Calculated properties

a Si dangling bond (backed by three C) with added S near the interface of nitrided SiO2 on the polar faces of 4H-SiC, 0.7 Å into the 4H-SiC from interface 1, the Si face, (0001), of 4H-SiC against nitrided SiO2 by DFT-HSE06 (remark: one site in one model; the passivant also bonds to other atoms) -> spin-only total magnetic moment of the supercell, charge state +1 0.00 μB, shortest bond distance from the S atom, to a neighbouring N, charge state +1 1.839 Å, net atomic charge on the S atom from IAO population analysis, charge state +1 0.05 e